First-principles data

Within r²SCAN+rVV10, an unsupported (010) nanosheet comprising 5 cationic layers of orthorhombic Pbcn-HfO2 (indexing cell: 4.9 × 5.7 × 5.2 Å, adsorbates: none) (remark: not checked against measurements) is found to have a mean bond length of surface oxygen with 2 cation neighbours of 2.01 Å, an average Bader charge of 2-fold coordinated surface O of -1.28 e, a mean bond length of surface oxygen with 3 cation neighbours of 2.07 Å and an average Bader charge of 3-fold coordinated surface O of -1.31 e.